First-principles data

With DFT-PBEsol, we obtain for Ga4Nb3Ta in Cm a density of states within about 0.4 eV of the Fermi level of 0.302 states/eV per atom, a shear modulus (Hill average) of 80.67 GPa, a Young's modulus (Hill average) of 209.7 GPa, a highest zone-centre vibration of the computed cell of 306.7 cm⁻¹, an energy of mixing from NbGa and TaGa in the Cmcm structure of -1.605 meV/atom and a Poisson's ratio (Hill average) of 0.300.

With DFT-PBEsol, we obtain for CuGaS2 in R-3m an electron effective mass of 0.30 electron masses. As measured, CuGaS2 (I-42d) has an electron mass of 0.13 m_e (phase-shift-difference).